Computed values

cubic VZn3 (space group Pm-3m, cubic), spin-unpolarized | r²SCAN | formation energy: -0.08 eV per atom
trigonal CTaV (space group P3m1, trigonal) | r²SCAN | formation energy: -0.58 eV per atom
NiTi2V2N3 (space group Cmcm) | r²SCAN | formation energy: -1.32 eV per atom
InSbSiSe5 (space group Pc) | r2SCAN+rVV10 | formation energy: -0.48 eV per atom
FeReF7 (space group C2221) | r2SCAN+U+rVV10 | formation energy: -2.39 eV per atom
monoclinic Fe3O6Sc (space group C2/c, monoclinic) | r2SCANh | formation energy: -2.29 eV per atom
monoclinic HfMn8Ti2Zr (space group Cm, monoclinic) | r²SCAN | formation energy: -0.13 eV per atom
SrAgAl (space group Cmcm) | r²SCAN | formation energy: -0.25 eV per atom
AlV14N15 (space group R-3m) | r²SCAN | formation energy: -1.35 eV per atom
tetragonal GeLa2Te4 (space group P-4m2, tetragonal) | r2SCAN+rVV10 | formation energy: -1.36 eV per atom
YFeSc2O6 (space group P21) | r2SCAN+U | formation energy: -3.33 eV per atom
L21 AlNi2Sc | r²SCAN | formation energy: -0.62 eV per atom
Sr2Ti2RuN5 (space group Immm) | r²SCAN | formation energy: -1.24 eV per atom
tetragonal Mo2O3 (molybdenum(III) oxide) (space group P4/mbm, tetragonal) | r²SCAN | formation energy: -1.77 eV per atom
orthorhombic Co2FePt3 (space group Cmmm, orthorhombic) | r²SCAN | formation energy: -0.23 eV per atom
orthorhombic P4Sr5Zn (space group Pnma, orthorhombic), spin-unpolarized | r²SCAN | formation energy: -1.22 eV per atom
Mo3N4 (space group P321) | r²SCAN | formation energy: -0.46 eV per atom
monoclinic Cu3O5Zn2 (space group C2, monoclinic) | r²SCAN | formation energy: -1.08 eV per atom
orthorhombic ScSi (scandium monosilicide) (space group Pmmn, orthorhombic) | r²SCAN | formation energy: -0.76 eV per atom
monoclinic Ag4S3Zn (space group Cc, monoclinic) | r2SCAN+rVV10 | formation energy: -0.27 eV per atom
monoclinic Ba3K2O8Pd4 (space group Pm, monoclinic) | r²SCAN | formation energy: -1.61 eV per atom
monoclinic K2NbSe3 (space group C2/m, monoclinic) | r2SCAN+rVV10 | formation energy: -1.16 eV per atom
Ta3V (space group Pm) | r²SCAN | formation energy: -0.03 eV per atom
rhombohedral O8Pt3Sr2 (space group R-3m, rhombohedral) | r2SCANh | formation energy: -1.48 eV per atom